Simulation summary

Calculations on an O atom (bonded to 4 In at 2.08 to 2.21 Å; 2.0 Å from the defect's centre; 3.8 Å into the amorphous In2O3 from the interface) at an O vacancy (charge +2; 2.6 Å into the amorphous In2O3 from the interface) in a stack of all-amorphous HfO2-on-In2O3 stack with PBEsol ΔSCF on HSE06 geometries (remark: atoms' shifts narrowly missed their lab check; one small model of the interface; includes a wider rearrangement of the stack) yield a XPS binding-energy shift of O 1s from the same atom's defect-free value of 0.80 eV, an initial-state part of the defect-induced O 1s BE shift (same atom, with vs. without the defect) of 0.76 eV and a contribution of final-state screening to the oxygen 1s XPS shift compared with the same atom without the defect of 0.04 eV.
With r2SCAN ΔSCF, we obtain for an O atom (of a hydroxyl; neighbours In at 2.14 Å (which has 5 O), In at 2.30 Å (5 O), Ga at 2.34 Å (6 O); H at 0.998 Å; 1.0 Å from the defect) at interstitial H (charge -1; as a hydroxyl; nearest metals In at 2.5 Å, In at 2.5 Å, In at 2.5 Å, Ga at 2.9 Å and Ga at 3.1 Å) in In-Ga-O in the amorphous phase (In:Ga at. ratio 1:2) (remark: a learned potential made the glass; metals trap two of the electrons, and in HSE06 such forms are almost never as stable as charge +1; includes a lasting rearrangement of the glass; without the cell's charged background, about 0.2 eV higher per unit of positive charge) an O 1s BE shift vs. mean O BE of the defect-free film of 0.76 eV.
With HSE06 ΔSCF, we obtain for an O atom (bonded to 4 Al at 1.77 to 2.15 Å; 4.8 Å from the defect's centre; 5.0 Å into the amorphous Al2O3 from the interface) at an O vacancy (charge +2; 0.8 Å into the amorphous Al2O3 from the interface) in a stack of Al2O3/cation-terminated In0.5Ga0.5As(001) (remark: atoms' shifts narrowly missed their lab check; one small model of the interface; the alloy is an ordered stand-in; atoms move off their sites) a XPS binding-energy shift of O 1s from the same atom's defect-free value of 1.33 eV.
Calculations on an O atom (bonded to 1 W at 2.10 Å and 2 Hf at 2.13 to 2.17 Å; 2.5 Å from the defect's centre; 2.2 Å into the monoclinic HfO2(010) from the electrode's outer plane) at an O vacancy (3.9 Å into the monoclinic HfO2(010) from the electrode's outer plane) in a stack of metal-insulator-metal stack (monoclinic HfO2(010), W(110) electrodes, O excess of 5.6 atoms/nm²) with r2SCAN ΔSCF (remark: atoms' shifts narrowly missed their lab check; one small model of the interface; includes a wider rearrangement of the stack; the shift's zero is unsure by a few tenths of an eV) yield an O 1s core-level shift relative to the mean binding energy 3 to 5.5 Å from the metal in defect-free monoclinic HfO2(010) of -1.00 eV.
Calculations on Mo incorporated on the In sublattice paired with interstitial O (Mo_{In}–O_{i}) in bixbyite diindium trioxide in Ia-3, #206 (charge +1, on the In site with 6 O at 2.13 to 2.23 Å, atom: O with 1 Mo at 1.80 Å, 2 In at 2.22 to 2.35 Å and 1 O at 2.32 Å, part of the defect) with PBEsol ΔSCF on r2SCAN geometries (remark: such values missed their lab check) yield an O 1s binding energy shift with respect to the pristine bulk of 0.46 eV.
Calculations on F incorporated on the O sublattice paired with Zr incorporated on the La sublattice (FO–ZrLa) in A-type lanthanum sesquioxide (charge +2, on the O site with 6 La at 2.73 Å, atom: O with 1 Zr at 2.17 Å, 4 La at 2.70 to 2.88 Å and 2 O at 2.76 to 2.80 Å, 2.2 Å from the defect) with r2SCAN ΔSCF (remark: such values missed their lab check) yield an O 1s binding energy shift with respect to the corresponding site in the pristine bulk of 0.52 eV, an O 1s XPS chemical shift vs. the mean of all oxygen sites in the defect-free crystal of 0.26 eV, an initial-state contribution to the O 1s core-level shift relative to the same site in the perfect crystal of 0.45 eV and a screening contribution to the O 1s binding-energy shift with respect to the corresponding site in the pristine crystal of 0.07 eV.
With HSE06 ΔSCF on r2SCAN+rVV10 geometries, we obtain for an O atom (in C10H10O3Sc; bonded to 2 O) of the adsorbed product of the step O-Sc(C5H5)2* + O3 → O-Sc(C5H5)(C5H5O3)* (earlier: ScCp3 binds at O-H and loses Cp as CpH) on hydroxylated α-cristobalite SiO2(101) (single silanols, 4.9 OH/nm²) (coverage 0.61 per nm²) (remark: not checked against measurements; the product may have lower forms; less sure, as electrons probably drifted into a level that the hole pulls down) an O 1s BE shift relative to gas-phase O3, O bonded to 2 O of -7.61 eV.
With PBEsol ΔSCF on HSE06 geometries, we obtain for an O atom (bonded to 3 Al at 1.73 to 1.94 Å; 3.7 Å from the defect's centre; 3.7 Å into the amorphous Al2O3 from the interface) at interstitial H (charge -1; 4.7 Å into the amorphous Al2O3 from the interface) in a stack of all-amorphous HfO2-on-Al2O3 stack (remark: atoms' shifts narrowly missed their lab check; one small model of the interface; not converged with the cell's size) an O 1s core-electron binding energy shift (ΔCEBE), zeroed at the interior average of the amorphous Al2O3 film without the defect of -0.30 eV and an O 1s initial-state shift with respect to the average binding energy in the interior of the amorphous Al2O3 without the defect of -0.55 eV.